Q: What does r²SCAN+U give for Fe$_2$ZnF$_6$ [P4$_2$/mnm] (at a temperature of 300 K)?
A: The median mean free path (MFP) of heat-conducting phonons is 17 nm, the median phonon group velocity (heat-carrying modes) is 2.7 km s⁻¹ and the thermal-conductivity-weighted median phonon lifetime is 5.3 ps.

Task: estimate the r²SCAN+U result for Cr$_3$Mn$_3$O$_8$ [C2/m] (at a temperature of 300 K).
Answer: median mean free path (MFP) of heat-conducting phonons 100 nm, median phonon group velocity (heat-carrying modes) 3.7 km s⁻¹ and thermal-conductivity-weighted median phonon lifetime 24 ps

Q: What does r2SCAN meta-GGA give for RbDy(SO4)2 [Pnna] (at 600 K)?
A: The median mean free path (MFP) of heat-conducting phonons is 7.7 nm, the median phonon group velocity (heat-carrying modes) is 2.0 km s⁻¹ and the thermal-conductivity-weighted median phonon lifetime is 3.7 ps.

Task: estimate the r²SCAN+rVV10 result for ZnErCsSe$_3$ [Cmcm] (at a temperature of 300 K).
Answer: median mean free path (MFP) of heat-conducting phonons 16 nm, median phonon group velocity (heat-carrying modes) 1.5 km s⁻¹ and thermal-conductivity-weighted median phonon lifetime 11 ps

Q: What does r2SCAN meta-GGA give for NbInSr$_2$O$_6$ [P2$_1$/c] (at a temperature of 600 K)?
A: The median mean free path (MFP) of heat-conducting phonons is 9.7 nm, the median phonon group velocity (heat-carrying modes) is 3.0 km s⁻¹ and the thermal-conductivity-weighted median phonon lifetime is 2.9 ps.

Q: What does r2SCAN meta-GGA give for Ga$_5$AgSe$_8$ [C2] (at a temperature of 300 K)?
A: The median mean free path (MFP) of heat-conducting phonons is 81 nm, the median phonon group velocity (heat-carrying modes) is 1.8 km s⁻¹ and the thermal-conductivity-weighted median phonon lifetime is 38 ps.

Task: estimate the r2SCAN meta-GGA result for Sm$_3$RbF$_{10}$ [Fm-3m] (at a temperature of 600 K).
Answer: median mean free path (MFP) of heat-conducting phonons 22 nm, median phonon group velocity (heat-carrying modes) 2.4 km s⁻¹ and thermal-conductivity-weighted median phonon lifetime 5.5 ps

Q: What does r²SCAN+U give for cubic Ni$_3$B$_7$O$_{13}$I boracite (at a temperature of 300 K)?
A: The median mean free path (MFP) of heat-conducting phonons is 3.0 nm, the median phonon group velocity (heat-carrying modes) is 2.5 km s⁻¹ and the thermal-conductivity-weighted median phonon lifetime is 1.1 ps.